YAlN2 (P3m1), -2.4% biaxial strain in the (0001) plane
functional: PBEsol
hole conductivity effective mass (directional harmonic mean): 1.272 m0
energy difference ΔE with respect to the unstrained lattice: 9.696 meV atom⁻¹
avg. in-plane stress (+ = tension): -4.663 GPa

potassium magnesium titanium oxide (K₂MgTiO₄) (Pmm2, #25)
functional: PBEsol
remark: doubtful
hole conductivity effective mass (directional harmonic mean): 1.680 m0

lead selenide (PbSe), 2D slab
functional: revPBE
hole conductivity effective mass (directional harmonic mean): 0.123 m0

strontium hafnium zirconium oxide (Sr₂HfZrO₆) (Amm2, #38)
functional: r2SCAN
remark: doubtful
hole conductivity effective mass (directional harmonic mean): 1.354 m0

CdZnSSe (P3m1, #156)
functional: PBE
hole conductivity effective mass (directional harmonic mean): 0.295 m0

sodium cadmium telluride (Na₂Cd₃Te₄) (P-43m, #215)
functional: PBEsol
hole conductivity effective mass (directional harmonic mean): 0.248 m0
Voigt–Reuss–Hill shear modulus: 8.33 GPa
aggregate Young's modulus Y (VRH): 22.84 GPa
elastic constant C11: 40.62 GPa
elastic constant C12: 23.92 GPa

CdZnSnGeO₆ (R3, #146), +5.4% shear strain between [0001] and [1-100]
functional: PBEsol
remark: doubtful
hole conductivity effective mass (directional harmonic mean): 2.391 m0

scandium niobium sulfide (ScNbS₄) (I-4, #82)
functional: PBE+D3(BJ)
hole conductivity effective mass (directional harmonic mean): 2.315 m0

Al₄TeSe₂S, 2D slab, +4% uniaxial strain in its plane, at right angles to a shortest lattice vector
functional: PBEsol+D3
hole conductivity effective mass (directional harmonic mean): 0.229 m0
energy difference ΔE with respect to the unstrained lattice: 9.354 meV atom⁻¹
uniaxial membrane stress (negative in compression): 2.528 N/m

Mo₄S₃Se₄Te (Cm, #8), -1.6% uniaxial strain along [010]
functional: PBE+D3(BJ)
hole conductivity effective mass (directional harmonic mean): 1.076 m0
energy difference ΔE with respect to the unstrained lattice: 3.084 meV atom⁻¹
σ (uniaxial, tension positive): -3.130 GPa

Al4P3N (P-43m)
functional: r2SCAN
hole conductivity effective mass (directional harmonic mean): 0.417 m0

PbGe₂SiO₈ (P3m1, #156)
functional: r2SCAN
hole conductivity effective mass (directional harmonic mean): 3.374 m0

MgZnSi2O6 (R3), -1.2% uniaxial strain along [11-20]
functional: PBEsol
hole conductivity effective mass (directional harmonic mean): 2.244 m0
energy difference ΔE with respect to the unstrained lattice: 1.420 meV atom⁻¹
σ (uniaxial, tension positive): -4.263 GPa

Zr₂TiSiO₈ (I-4m2, #119)
functional: PBEsol
remark: doubtful
hole conductivity effective mass (directional harmonic mean): 4.521 m0

LiCa2LaTi4O12 (I4/mmm), at 4 GPa
functional: LDA
remark: doubtful
hole conductivity effective mass (directional harmonic mean): 1.998 m0

indium gallium aluminum nitride (In₂GaAlN₄) (P3m1, #156), -0.5% biaxial strain in the (0001) plane
functional: PBE
hole conductivity effective mass (directional harmonic mean): 0.298 m0

lead zinc telluride (PbZnTe₂) (P6₃mc, #186)
functional: PBE
hole conductivity effective mass (directional harmonic mean): 0.863 m0

AlBN₂ (P-6m2, #187)
functional: rev-vdW-DF2
remark: doubtful
hole conductivity effective mass (directional harmonic mean): 1.224 m0

AsNbO₄ (Cmcm, #63)
functional: PBE
hole conductivity effective mass (directional harmonic mean): 0.465 m0

CdZn3O4 (Cm), +1% uniaxial strain along [100]
functional: PBE+D3(BJ)
hole conductivity effective mass (directional harmonic mean): 0.306 m0

lanthanum yttrium aluminum oxide (LaYAl₂O₆) (R32, #155)
functional: PBEsol
remark: doubtful
hole conductivity effective mass (directional harmonic mean): 0.982 m0

LaScSi₂O₇ (C2, #5)
functional: PBE
remark: doubtful
hole conductivity effective mass (directional harmonic mean): 2.027 m0

2H-AlP
functional: PBEsol
hole conductivity effective mass (directional harmonic mean): 0.448 m0
Voigt–Reuss–Hill shear modulus: 44.07 GPa
aggregate Young's modulus Y (VRH): 113.1 GPa
elastic constant C11: 152.1 GPa
elastic constant C12: 61.29 GPa

aluminum gallium zinc oxide (AlGaZnO₄) (R3m, #160)
functional: r2SCAN
hole conductivity effective mass (directional harmonic mean): 1.307 m0

K₂Na₂OCl₂ (I4/mmm, #139)
functional: PBE+D3(BJ)
remark: doubtful
hole conductivity effective mass (directional harmonic mean): 1.516 m0

strontium zirconium titanium oxide (Sr₂ZrTiO₆) (I4/m, #87)
functional: rev-vdW-DF2
remark: doubtful
hole conductivity effective mass (directional harmonic mean): 1.844 m0

scandium indium aluminum nitride (Sc₂InAlN₄) (Pmmm, #47), at 20 GPa
functional: PBE
hole conductivity effective mass (directional harmonic mean): 0.448 m0

Li6NbAsO8 (P2), +1% uniaxial strain along [010]
functional: vdW-DF-C09
remark: doubtful
hole conductivity effective mass (directional harmonic mean): 1.877 m0

MgSiAs2 (Pna21)
functional: AM05
hole conductivity effective mass (directional harmonic mean): 0.303 m0

TiSi₃O₈ (R-3m, #166), -2.25% biaxial strain in the (11-20) plane, other dimensions held
functional: LDA
hole conductivity effective mass (directional harmonic mean): 1.957 m0

zinc indium aluminum oxide (Zn₃InAlO₆) (R3m, #160)
functional: LDA
hole conductivity effective mass (directional harmonic mean): 0.721 m0

indium gallium aluminum phosphide (InGaAlP₃) (P3m1, #156)
functional: PBE
hole conductivity effective mass (directional harmonic mean): 0.239 m0